Computed values

formula	system	theory	remark	smallest-magnitude principal value of the ⁷³Ge hyperfine tensor [MHz]	intermediate-magnitude principal value of the ⁷³Ge hyperfine tensor [MHz]	largest-magnitude principal value of the ⁷³Ge hyperfine tensor [MHz]
α-Ge	substitutional Hg (Hg$_{\mathrm{Ge}}$), at the measured lattice, charge 0, spin 1, about C3v symmetry, nucleus: Ge with 4 Ge at 2.42 to 2.45 Å, 4.1 Å from the atom with the most spin, mean of 3 alike	HSE06	the ground state is unsure; probably depends on the cell's size; sensitive to the k-mesh; the isotropic part lacks core polarization	0.82	1.40	1.82